1. the reaction CHC* → C2* + H* on Ru(10-11): RPBE//rev-vdW-DF2 (remark: not checked against measurements) reaction energy relative to isolated adsorbed species, without coadsorbate interactions 0.49 eV
2. CH₃NCH₂(ads) → CH₃N(ads) + CH₂(ads) on mixed-terminated (Ni/Si) NiSi(111): optB88-vdW//rev-vdW-DF2 (remark: not checked against measurements) reaction energy relative to isolated adsorbed species, without coadsorbate interactions -0.30 eV
3. clean Mo(110) surface, reaction SiPh(OMe)3 → C9H13O3Si* + H* (by C-H scission; SiPh(OMe)3 = trimethoxy(phenyl)silane), slab cell with a surface area of 1.12 nm²: optB88-vdW//r2SCAN+rVV10 (remark: not checked against measurements) reaction energy to the adsorbed products, relative to the separated reactants -4.21 eV
4. Nb₂O₅ with an amorphous structure, reaction Nb-O + H2O → Nb-OH + H-O of one molecule with one Nb-O bond, attack on Nb bonded to 7 O, cleaving one typical 2.05 Å bond to O that bridges 2 Nb at 110°: r2SCAN+rVV10 (remark: this method missed its lab check on reaction energies; a learned potential made the glass; other bonds change too; the search is unsure in glasses with a metal; the attacked bond doesn't fully break) reaction energy relative to the gas-phase molecule and the pristine glass (negative = exothermic) -0.39 eV
5. amorphous WO3 with 4.1 OH per nm² (a model of tungsten's native oxide), reaction H2 → H* + H*, 1.46 nm² cell: ωB97M-V//r2SCAN+rVV10 (remark: not checked against measurements; one patch of a glass that a learned potential made) reaction energy to the adsorbed products, relative to the separated reactants 0.79 eV
6. the reaction COOH* → CO* + OH* on N/Ti-terminated TiN(100): r2SCAN+rVV10//rev-vdW-DF2 (remark: not checked against measurements) reaction energy relative to isolated adsorbed species, without coadsorbate interactions -0.42 eV
7. Si(111) with one H bonded to every outermost Si atom, etch step (*Si)SiBr3 → *SiBr + SiBr2(g) (SiBr2 leaving), A = 1.15 nm² per surface cell: ωB97M-V//r2SCAN+rVV10 with a CCSD(T) cluster correction (remark: r2SCAN+rVV10 missed its lab check on desorption) ΔE_rxn including desorption of the products 1.78 eV, product desorption energy 0.32 eV
8. the reaction Al(CH3CH(CH2)CH3)* → Al* + CH3CH(CH2)CH3* on Al/Rh-terminated RhAl(110): rev-vdW-DF2 (remark: this method puts whole depositions too far uphill) reaction energy relative to isolated adsorbed species, without coadsorbate interactions 0.83 eV
9. methylated a-SiO₂ (SiOCH model) with 2.8 Si-CH₃ and 1.4 OH per nm², reaction OctPO3H2 → C8H18O3P* + H* (by O-H scission, opening one of the surface's Si-O bonds; OctPO3H2 = octylphosphonic acid), slab cell with a surface area of 2.90 nm²: rev-vdW-DF2//r2SCAN+rVV10 (remark: not checked against measurements; one patch of a glass that a learned potential made; the slab may have a lower form) E(adsorbed products) − E(separated reactants), with the surface annealed -0.18 eV
10. clean W(110) surface, reaction MoOCl4 → MoOCl3* + Cl* at a full inhibitor layer of butanethiol (bound by BuSH → C4H9* + S* + ½ H2; 2.7 per nm²), slab cell with a surface area of 1.48 nm²: rev-vdW-DF2//r2SCAN+rVV10 (remark: not checked against measurements; the inhibitors move aside, over an unknown barrier) reaction energy to the adsorbed products, relative to the separated reactants -2.82 eV
11. the reaction Rh(MeCp)(chd)* + O* → Rh(chd)* + cyclo[C(CH3)(O)CHCHCHCH]* on Rh(211), chd: 1,3-cyclohexadiene: rev-vdW-DF2 (remark: this method puts whole depositions too far uphill) reaction energy relative to isolated adsorbed species, without coadsorbate interactions -1.09 eV
12. reaction Al(N(CH3)2)(Cp)* → Al(Cp)* + N(CH3)2* on Al-terminated γ-TiAl(110): r2SCAN+rVV10//rev-vdW-DF2 (remark: this method puts whole depositions too far uphill; the slab's lower magnetic state isn't used) reaction energy relative to isolated adsorbed species, without coadsorbate interactions 0.25 eV